When the Br_Se defect in 2H-niobium diselenide (1 out of 16) is calculated with r²SCAN+D3(BJ) (remark: doubtful: the cells may differ in a second way, such as a distortion that only some of them made, so their differences needn't come from the stated change), the near-Fermi-level density of states (DOS, window half-width ≈ 0.4 eV) is 0.565 states/eV per atom.